With PBEsol, we obtain for the point defect Li<sub>i</sub>[0] in YIn<sub>6</sub>GaN<sub>8</sub> (P-42m) (32-atom cell, μ<sub>i</sub> = μ<sub>i</sub>(pure element)) a formation enthalpy of -0.14 eV.